First-principles data

We ran HSE06 without dispersion (on r2SCAN+rVV10's structures) on Na1 P1 Sn1 (R3m, rhombohedral) (scheme: MBD-FI, parts: layers) and found that its exfoliation energy in HSE06 without a dispersion term is 60.0 meV/Å². When a Li-on-Mg substitution in Be1 Mg2 Te3 (Cmc21, orthorhombic) is calculated with derived from HSE06, and from the study of a defect (r2SCAN+rVV10, against HSE06's band edges, with one trapped carrier's self-interaction removed), the distance of the dopant's acceptor level from the nearer band edge is 0.50 eV.